crystal; system; method; remark; result
bare (110) surface of RuAl; ordered monolayer of the phosphonic acid C2H7O3P (R-PO(OH)2 → RPO3H* + ½ H2, R = ethyl); rev-vdW-DF2; "this kind of calculation missed its lab check; r2SCAN+rVV10's magnetism here may be an artefact"; packing density with the lowest energy per molecule (out of 3.19 and 3.99) 3.99 molecules/nm²
bare tetragonal SrTiO3(001), SrO-ended; ordered monolayer of the sulfonic acid C6H6O3S (R-SO3H → RSO3* + H*, R = phenyl, H* on a surface anion); BEEF-vdW on rev-vdW-DF2 geometries; "this kind of calculation missed its lab check; at one density or more, includes a rearrangement of the surface"; packing density with the lowest energy per molecule (out of 2.2, 3.3 and 4.95) 2.20 molecules/nm²
pristine Ta(110); ordered monolayer of the phosphonic acid C8H19O3P (R-PO(OH)2 → RPO3H* + ½ H2, R = octyl); r2SCAN+rVV10 on rev-vdW-DF2 geometries; this kind of calculation missed its lab check; packing density with the lowest energy per molecule (out of 3.72, 4.35 and 5.21) 3.72 molecules/nm²
bare (10-10) surface of AlN; ordered monolayer of the carboxylic acid C12H24O2 (R-COOH → RCOO* + H*, R = undecyl, H* on a surface anion); BEEF-vdW on rev-vdW-DF2 geometries; this kind of calculation missed its lab check; packing density with the lowest energy per molecule (out of 2.59, 3.24 and 4.32) 3.24 molecules/nm²
pristine Al(111); ordered monolayer of the thiol C8H18S (R-SH → RS* + ½ H2, R = octyl); BEEF-vdW on rev-vdW-DF2 geometries; this kind of calculation missed its lab check; packing density with the lowest energy per molecule (out of 3.63, 4.15 and 4.84) 3.63 molecules/nm²
hydroxylated monoclinic HfO2(-111) with terminal and bridging OH densities of 2.3 and 2.3 nm⁻² respectively; ordered monolayer of the silanetriol C4H12O3Si (O-H* + R-Si(OH)3 → O-Si(OH)2R* + H2O, R = butyl); r2SCAN+rVV10 on rev-vdW-DF2 geometries; "this kind of calculation missed its lab check; the silanes aren't cross-linked; at one density or more, protons moved, so the layer isn't quite the equation's product; at one density or more, includes a rearrangement of the surface"; packing density with the lowest energy per molecule (out of 2.29 and 4.58) 2.29 molecules/nm²
bare rutile GeO2(110); ordered monolayer of the sulfonic acid C18H38O3S (R-SO3H → RSO3* + H*, R = octadecyl, H* on a surface anion); optB88-vdW on rev-vdW-DF2 geometries; "this kind of calculation missed its lab check; sensitive to the slab's thickness; at one density or more, not every molecule is bonded to the surface; at one density or more, protons moved, so the layer isn't quite the equation's product"; packing density with the lowest energy per molecule (out of 2.8, 3.74 and 4.2) 2.80 molecules/nm²
unpassivated (110) face of rutile-structured SnO2; ordered monolayer of the phosphonic acid C2H7O3P (R-PO(OH)2 → RPO3H* + H*, R = ethyl, H* on a surface anion); rev-vdW-DF2; "this kind of calculation missed its lab check; sensitive to the slab's thickness; at one density or more, not every molecule is bonded to the surface; at one density or more, a proton has passed between the heads, so the equation gives their average form; at one density or more, protons moved, so the layer isn't quite the equation's product"; packing density with the lowest energy per molecule (out of 2.33, 3.11 and 4.66) 2.33 molecules/nm²